crystal & case & theory & remark & log10(k1/s⁻¹), forward step, T = 200 °C & log10(k1/s⁻¹), forward step, T = 300 °C & log10(k1/s⁻¹), forward step, T = 400 °C & log10 of the backward rate constant in site⁻¹ s⁻¹ at 300 °C and unit coverages \\
\hline
the reaction Ru(acac)* → Ru(CH3C(O)CHC(CH2)O)* + H* on Ru(10-11) & acac: acetylacetonate & harmonic transition-state theory on r2SCAN+rVV10//rev-vdW-DF2 & the same calculation in rev-vdW-DF2 missed its lab check on barriers; close to its periodic image, so may depend on the cell's size; the barrier may be too low, as DFT didn't follow the whole path & 10.5 & 10.8 & 11.1 & 4.6 \\